Simulation summary

According to DFT (PBEsol), FrLuTe₂ (P6₃/mmc) has a hole mass (harmonic mean over directions) of 0.356 m_e, a shear modulus (Hill average) of 17.80 GPa, a Young's modulus (Hill average) of 44.71 GPa, an elastic constant C11 of 49.09 GPa and an elastic constant C12 of 18.51 GPa.
According to HLE17, CuGa3As2Se2 (P-4m2) has a hole mass (harmonic mean over directions) of 0.157 m_e.
At the PBEsol+D3(BJ) level, CsRb2Br3F6 (C2/m) shows a hole mass (harmonic mean over directions) of 2.944 m_e.
At the N12 level, Cs₃AuBr₂ (I4/mmm) shows a hole mass (harmonic mean over directions) of 1.006 m_e, an elastic constant C11 of 15.30 GPa, an elastic constant C12 of 8.94 GPa, an elastic constant C13 of 3.26 GPa and an elastic constant C33 of 21.55 GPa.
At the hybrid DFT (HSE06) level, CsRbLi₂Hg₂S₄ (Cmm2) (remark: doubtful) shows a hole mass (harmonic mean over directions) of 1.132 m_e.
According to MVS, Cs2NaInI4 (P2/m) (remark: doubtful) has a hole mass (harmonic mean over directions) of 1.157 m_e.
At the rVV10 level, MgV2I6 (C2/m) (remark: doubtful) shows a hole mass (harmonic mean over directions) of 3.119 m_e.
At the rVV10 level, AlGa₃Se₄F₄ (P3m1) shows a hole mass (harmonic mean over directions) of 0.503 m_e, a shear modulus (Hill average) of 17.32 GPa, a Young's modulus (Hill average) of 44.22 GPa, an elastic constant C11 of 80.39 GPa and an elastic constant C12 of 27.01 GPa.
At the mTASK level, ordered SrTe₀.₂₅Se₀.₇₅ (Pmmm) shows a hole mass (harmonic mean over directions) of 0.567 m_e.
According to DFT (r2SCAN), ordered MgS₀.₂Se₀.₈ (R3m) has a hole mass (harmonic mean over directions) of 0.712 m_e.
At the DFT (LDA) level, Ag₅ScF₈ (C2/m) (remark: doubtful) shows a hole mass (harmonic mean over directions) of 2.914 m_e.
According to r²SCAN+D3(BJ), La₄Sb₂S₃ (P3̄m1) has a hole mass (harmonic mean over directions) of 0.492 m_e.